First-principles data

[r2SCAN] Ti₂Pd₃ in No. 63, for T = 300 K: cubic-to-harmonic force ratio in percent at classical thermal displacements = 18, percentage contribution of four-phonon processes to the scattering of heat-carrying phonons = 11, percentage contribution of tunneling to thermal conductivity = 10
[r2SCAN] PtAlO₄ in No. 109, for T = 300 K: cubic-to-harmonic force ratio in percent at classical thermal displacements = 11, percentage contribution of four-phonon processes to the scattering of heat-carrying phonons = 2, percentage contribution of tunneling to thermal conductivity = 1
[r2SCAN+rVV10] PtP₂O₆F₂ in No. 147, for T = 300 K: cubic-to-harmonic force ratio in percent at classical thermal displacements = 13, percentage contribution of four-phonon processes to the scattering of heat-carrying phonons = 17, percentage contribution of tunneling to thermal conductivity = 3
[r2SCAN+rVV10] CuSeO3 in P21/c, at 600 K: cubic-to-harmonic force ratio in percent at classical thermal displacements = 23, percentage contribution of four-phonon processes to the scattering of heat-carrying phonons = 14, percentage contribution of tunneling to thermal conductivity = 22
[r2SCAN] NbBO₄ in No. 141, for T = 300 K: cubic-to-harmonic force ratio in percent at classical thermal displacements = 10, percentage contribution of four-phonon processes to the scattering of heat-carrying phonons = 2, percentage contribution of tunneling to thermal conductivity = 1
[r2SCAN] tristrontium tungstate (Sr₃WO₆) in No. 148, for T = 300 K: cubic-to-harmonic force ratio in percent at classical thermal displacements = 16, percentage contribution of four-phonon processes to the scattering of heat-carrying phonons = 4, percentage contribution of tunneling to thermal conductivity = 6
[r2SCAN] Ge(TeO₃)₂ in No. 14, for T = 600 K: cubic-to-harmonic force ratio in percent at classical thermal displacements = 20, percentage contribution of four-phonon processes to the scattering of heat-carrying phonons = 12, percentage contribution of tunneling to thermal conductivity = 10
[r2SCAN] sinoite (disilicon dinitride oxide), for T = 300 K: cubic-to-harmonic force ratio in percent at classical thermal displacements = 11, percentage contribution of four-phonon processes to the scattering of heat-carrying phonons = 5, percentage contribution of tunneling to thermal conductivity = 0.00
[r2SCAN+rVV10] Ca₂CdAs₂ in No. 36, for T = 300 K: cubic-to-harmonic force ratio in percent at classical thermal displacements = 19, percentage contribution of four-phonon processes to the scattering of heat-carrying phonons = 5, percentage contribution of tunneling to thermal conductivity = 8
[r2SCAN] BiScO₄ in No. 13, for T = 300 K: cubic-to-harmonic force ratio in percent at classical thermal displacements = 15, percentage contribution of four-phonon processes to the scattering of heat-carrying phonons = 3, percentage contribution of tunneling to thermal conductivity = 3
[r2SCAN] ScFe₂Si₂ in No. 57, for T = 600 K: cubic-to-harmonic force ratio in percent at classical thermal displacements = 19, percentage contribution of four-phonon processes to the scattering of heat-carrying phonons = 7, percentage contribution of tunneling to thermal conductivity = 6
[r2SCAN] ZnSn₂F₆ in No. 14, for T = 300 K: cubic-to-harmonic force ratio in percent at classical thermal displacements = 24, percentage contribution of four-phonon processes to the scattering of heat-carrying phonons = 21, percentage contribution of tunneling to thermal conductivity = 34